Calculated properties

At the HSE06 ΔSCF on r²SCAN+rVV10 geometries level, a surface Si atom (bonded to 3 Si, and to Hf of the adsorbate; 0.1 Å above the adsorbate-free surface's top heavy atom) beside the adsorbed product of the step Si-H* + Hf(OMe)4 → Si-Hf(OMe)3* + MeOH on H–Si(100)(2×1) with one Si–H bond per dimer atom (coverage 0.85 per nm²) (remark: its lab check passed, but had no case like this; the product may have lower forms) shows a Si 2p3/2 binding energy (referenced to the vacuum level of the adsorbate-free surface, calibrated to one measured line) of 103.59 eV and a ΔBE(Si 2p3/2) vs. the substrate peak of -0.32 eV.
At the HSE06 ΔSCF on r²SCAN+rVV10 geometries level, a surface Si atom (bonded to 3 O, and to O of the adsorbate; 3.4 Å below the adsorbate-free surface's top heavy atom) beside adsorbed atomic O on SiO2 (amorphous, 4.1 surface OH per nm²) (coverage 0.69 per nm²) (remark: its lab check passed, but had no case like this; one small patch, and a learned potential made the glass; the surface is metastable, as it has a lower form; a bond of the surface opens) shows a Si 2p3/2 binding energy (referenced to the vacuum level of the adsorbate-free surface, calibrated to one measured line) of 109.05 eV and a ΔBE(Si 2p3/2) vs. the substrate peak of 0.14 eV.